Simulation summary

compound & symmetry & method & result \\
\hline
Sr4HfIr2TaO12 & P-1 & r2SCAN & density 8.36 g/cm³; energy above competing phases 12 meV/atom; cohesive energy 6.20 eV/atom; states at Fermi level 0.29 per eV per atom \\
Li7Nb9O18 & P63/mmc & r2SCAN & density 5.61 g/cm³; energy above competing phases 29 meV/atom; cohesive energy 6.14 eV/atom; states at Fermi level 0.12 per eV per atom \\
NaMg$_{2}$AlB$_{4}$ & No. 194 & r2SCAN & density 2.33 g/cm³; energy above competing phases 83 meV/atom; cohesive energy 4.16 eV/atom; states at Fermi level 0.20 per eV per atom \\
LaCoAl & C2/m & r2SCAN & density 6.18 g/cm³; energy above competing phases 52 meV/atom; cohesive energy 4.40 eV/atom \\
Sc$_{3}$As & No. 63 & r2SCAN & density 4.14 g/cm³; energy above competing phases 69 meV/atom; cohesive energy 4.50 eV/atom; states at Fermi level 0.97 per eV per atom \\
CuMg$_{12}$Zn$_{3}$Te$_{16}$ & No. 217 & r2SCAN+rVV10 & density 4.22 g/cm³; cohesive energy 3.05 eV/atom; states at Fermi level 0.306 per eV per atom \\
In$_{2}$V$_{3}$Cl$_{8}$ & No. 12 & r2SCAN+rVV10 & density 3.25 g/cm³; energy above competing phases 46 meV/atom; cohesive energy 3.84 eV/atom \\
Sr$_{8}$Ca$_{7}$CrO$_{16}$ & No. 2 & r2SCAN & density 4.33 g/cm³; energy above competing phases 100 meV/atom; cohesive energy 5.36 eV/atom \\
TaSeI & No. 12 & vdW-DF-cx & density 8.53 g/cm³; energy above competing phases 17 meV/atom; states at Fermi level 0.52 per eV per atom \\
LiNi3O6 & C2/m & r2SCAN & density 4.66 g/cm³; energy above competing phases 23 meV/atom; cohesive energy 4.44 eV/atom \\
GdIn$_{13}$Se$_{21}$ & No. 143 & r2SCAN+rVV10 & density 5.95 g/cm³; energy above competing phases 30 meV/atom; cohesive energy 3.48 eV/atom \\
Sr$_{3}$PtSn$_{2}$O$_{9}$ & No. 14 & r2SCAN & density 7.16 g/cm³; energy above competing phases 22 meV/atom; cohesive energy 5.08 eV/atom \\
RhPdCu$_{2}$Sn$_{8}$Sb$_{4}$ & No. 139 & r2SCAN & density 7.69 g/cm³; cohesive energy 3.35 eV/atom; states at Fermi level 0.349 per eV per atom \\
CaB$_{2}$C$_{2}$ & No. 140 & r2SCAN+rVV10 & density 2.72 g/cm³; energy above competing phases -80 meV/atom; cohesive energy 6.49 eV/atom \\
AlNb$_{3}$O$_{6}$ & No. 182 & r2SCAN & density 6.08 g/cm³; energy above competing phases 62 meV/atom; cohesive energy 6.70 eV/atom \\
NaMgHf$_{3}$Zr & No. 164 & r2SCAN & density 7.78 g/cm³; energy above competing phases 61 meV/atom; cohesive energy 4.54 eV/atom; states at Fermi level 0.65 per eV per atom \\